Simulation summary

Calculations on substitutional potassium on the hafnium site in CdI2-type HfS2 (chemical potentials referenced to the elemental phases) with r2SCAN+rVV10 with HSE06 band edges (remark: a lower state may be missing; not checked against measurements) yield a midgap formation energy of 5.93 eV and a favoured charge state with the Fermi energy at the middle of the band gap of -3 e.

With HSE06, we obtain for a palladium interstitial defect in Ga3AlP4 (P-43m, No. 215) (ordered compound, μ_i set to the pure elements) (remark: a lower state may be missing; a hybrid suits this metal reservoir poorly; not checked against measurements) a midgap formation energy of 0.82 eV, a favoured charge state with the Fermi energy at the middle of the band gap of 0.00 e and a formation energy at the VBM for charge state 0 of 0.82 eV.

With r2SCAN with HSE06 band edges, we obtain for substitutional zinc on the gallium site in Ga7AlAs8 (F-43m, No. 216) (ordered alloy, 24g site, 4 As nearest neighbours at a mean 2.46 Å, elemental reservoirs) (remark: not checked against measurements) a midgap formation energy of 0.32 eV and a favoured charge state with the Fermi energy at the middle of the band gap of -1 e.

With HSE06, we obtain for substitutional gallium on the bismuth site in rhombohedral Bi2Se3 (R-3m, No. 166) (chemical potentials referenced to the elemental phases) (remark: not checked against measurements) a midgap formation energy of -0.19 eV, a favoured charge state with the Fermi energy at the middle of the band gap of 0.00 e and a formation energy at the VBM for charge state 0 of -0.19 eV.

Calculations on substitutional iron on the dysprosium site in cubic Dy2O3 (at the 8a Wyckoff position, CN = 6 (O), d_avg = 2.28 Å, Δμ_i = 0 for all exchanged species, referenced to the pure elements) with HSE06 (remark: a hybrid suits this metal reservoir poorly; the guest's 4f shell is frozen; not checked against measurements) yield a midgap formation energy of 5.36 eV, a favoured charge state with the Fermi energy at the middle of the band gap of 0.00 e, a formation energy at the VBM for charge state +3 of 3.72 eV, a formation energy at the VBM for charge state +2 of 3.77 eV, a formation energy at the VBM for charge state +1 of 4.42 eV and a formation energy at the VBM for charge state 0 of 5.36 eV.

Calculations on substitutional silver on the silicon site in zircon (ZrSiO4) (chemical potentials referenced to the elemental phases) with r2SCAN with HSE06 band edges (remark: not converged with the cell's size; not checked against measurements) yield a midgap formation energy of 11.24 eV and a favoured charge state with the Fermi energy at the middle of the band gap of -2 e.

Calculations on a manganese interstitial defect in tetragonal perovskite BaTiO3 (chemical potentials referenced to the elemental phases) with r2SCAN with HSE06 band edges (remark: the perfect host is probably unstable at 0 K; a lower state may be missing; not checked against measurements) yield a midgap formation energy of -0.57 eV and a favoured charge state with the Fermi energy at the middle of the band gap of 3 e.

With rev-vdW-DF2 with HSE06 band edges, we obtain for substitutional zirconium on the bismuth site in rhombohedral Bi2Te3 (chemical potentials referenced to the elemental phases) (remark: not checked against measurements) a midgap formation energy of -1.50 eV and a favoured charge state with the Fermi energy at the middle of the band gap of 1 e.